Co4PtNiAl2 (C2/m), neutral Co-on-Al antisite, 32-atom cell, from the pure elements; r2SCAN (remark: doubtful: it includes the strain energy of another functional's geometry); ΔEf: 0.89 eV
Cr6UP4 (P-6m2), Cr(P)^{0} center (9-fold site), 33-atom cell, μi = μi(pure element); SevenNet-0 (machine-learned potential); ΔEf: 2.25 eV
Ca2MnBr6, neutral Br vacancy (next to 3 Ca) in a sheet, 27-atom cell, from the pure elements; LDA (remark: doubtful: it includes the strain energy of another functional's geometry); ΔEf: 4.05 eV
PdPtHfMg (F-43m), Hf(Pt)^{0} center, 32-atom cell, μi = μi(pure element); r2SCAN; ΔEf: 4.00 eV
SnInRu2 (P4/mmm), V(Sn)^{0} center, 32-atom cell, μi = μi(pure element); r²SCAN+D3(BJ)-ATM (remark: doubtful); ΔEf: 3.39 eV
CuCa2SrF8 (P-1), Cu(i)^{0} center, 36-atom cell, μi = μi(pure element); PET-OMat-S (machine-learned potential); ΔEf: 1.09 eV
MoW3S6Se2 (P-6m2), S(i)^{0} center, 36-atom cell, μi = μi(pure element); rVV10; ΔEf: 1.24 eV
Pb7S2Se2Te3 (C2/m), V(Te)^{0} center (site 2 of 2), 42-atom cell, μi = μi(pure element); PBEsol; ΔEf: 2.01 eV
Ru2MoZr3Si3 (Cm), Si(Ru)^{0} center, 27-atom cell, μi = μi(pure element); PET-OMat-S (machine-learned potential); ΔEf: 1.11 eV
ordered Sn0.375Ge0.25Si0.375 (Pmm2), Ge(Sn)^{0} center (site 2 of 3), 32-atom cell, μi = μi(pure element); r2SCAN; ΔEf: -0.17 eV
OsTiSr2O6 (Fm-3m), V(Os)^{0} center, 40-atom cell, μi = μi(pure element); rMS-RPBEl (remark: doubtful: it includes the strain energy of another functional's geometry); ΔEf: 2.07 eV
Pb4Mg3S7 (R-3m), V(S)^{0} center (site 2 of 4), 42-atom cell, μi = μi(pure element); PBEsol; ΔEf: 1.71 eV
Ag14PdPt (Amm2), Pt(Ag)^{0} center (site 5 of 7), 32-atom cell, μi = μi(pure element); rMS-RPBEl (remark: doubtful: it includes the strain energy of another functional's geometry); ΔEf: 0.08 eV
InGa5Sb6 (R3), neutral Sb vacancy (site 2 of 4), 24-atom cell, from the pure elements; SCAN+rVV10 (remark: doubtful: it includes the strain energy of another functional's geometry); ΔEf: 3.10 eV
AlLuSi (Cmcm), V(Al)^{0} center, 36-atom cell, μi = μi(pure element); PBEsol; ΔEf: 1.78 eV
YNi2Al2 (I4/mmm), neutral Al-on-Ni antisite (4-fold site), 30-atom cell, from the pure elements; MS-PBEl (remark: doubtful: it includes the strain energy of another functional's geometry); ΔEf: 0.49 eV
SnGe7Se3Te5 (Pm), V(Ge)^{0} center (site 1 of 7), 32-atom cell, μi = μi(pure element); vdW-DF-cx (remark: doubtful: it includes the strain energy of another functional's geometry); ΔEf: 0.66 eV
SnHgK2Se4 (I-42m), V(Hg)^{0} center, 32-atom cell, μi = μi(pure element); HSE06 (remark: doubtful: it includes the strain energy of another functional's geometry); ΔEf: 2.89 eV
GaRhHfMg (F-43m), V(Ga)^{0} center, 32-atom cell, μi = μi(pure element); PET-OMAD-S (machine-learned potential); ΔEf: 1.18 eV
In5AlAs3Sb3 (Pm), neutral In vacancy (site 1 of 5), 24-atom cell, from the pure elements; r²SCAN+D3(BJ)-ATM (remark: doubtful); ΔEf: 2.91 eV
PdIrCs2O6 (P-3m1), Pd(i)^{0} center, 30-atom cell, μi = μi(pure element); HSE06 (remark: not the ground state; doubtful: it includes the strain energy of another functional's geometry); ΔEf: 0.91 eV
Cu7LaO12 (Im-3), La(Cu)^{0} center (6-fold site), 40-atom cell, μi = μi(pure element); r2SCAN; ΔEf: -4.26 eV
ordered Hf0.5Ti1.5C (P6_3/mmc), Hf(Ti)^{0} center (3-fold site), 48-atom cell, μi = μi(pure element); r²SCAN+SOC (remark: doubtful: it includes the strain energy of another functional's geometry); ΔEf: 0.14 eV
ZnVSrF6 (P312), neutral vanadium self-interstitial, 27-atom cell, μi = μi(pure element); r2SCAN; ΔEf: 2.19 eV
Bi2Lu2Cs2S (I4/mmm), V(Lu)^{0} center, 35-atom cell, μi = μi(pure element); r²SCAN+SOC (remark: doubtful: it includes the strain energy of another functional's geometry); ΔEf: 2.86 eV
HfBi2SrO6 (R3), O(i)^{0} center, 30-atom cell, μi = μi(pure element); PBEsol; ΔEf: 0.47 eV
NiYP (P6_3/mmc), C(i)^{0} center, 36-atom cell, μi = μi(pure element); MACE-MPA-0 (machine-learned potential); ΔEf: 1.77 eV
ZnMnAsO (P4mm), neutral As interstitial, 32-atom cell, from the pure elements; r²SCAN+rVV10 (remark: doubtful); ΔEf: 0.85 eV
In3AuMg12 (P4/mmm), Au(Mg)^{0} center (site 2 of 5), 32-atom cell, μi = μi(pure element); HSE06 (remark: doubtful: it includes the strain energy of another functional's geometry); ΔEf: -0.75 eV
FeCr2O4 (ferrous chromite) (Cmcm), Cr(Fe)^{0} center, 42-atom cell, μi = μi(pure element); HSE06 (remark: doubtful: it includes the strain energy of another functional's geometry); ΔEf: -0.64 eV
Ga3RhCa (I4mm), Ga(Rh)^{0} center, 25-atom cell, μi = μi(pure element); r2SCAN; ΔEf: 0.74 eV
K2LiSb (Cmcm), neutral K vacancy, 32-atom cell, from the pure elements; r²SCAN+rVV10 (remark: doubtful: it includes the strain energy of another functional's geometry); ΔEf: 1.95 eV